According to DD-PBE0 on HSE06 geometries, interstitial Pt in zinc-blende GaAs (F-43m) (charge +1, spin 1/2, about C1 symmetry, nucleus: As with 4 Ga at 2.45 to 2.46 Å, 3.77 Å from the atom with the most spin) (remark: rough, as it's sensitive to the k-mesh) has an arsenic-75 quadrupolar coupling constant CQ of 8.19 MHz.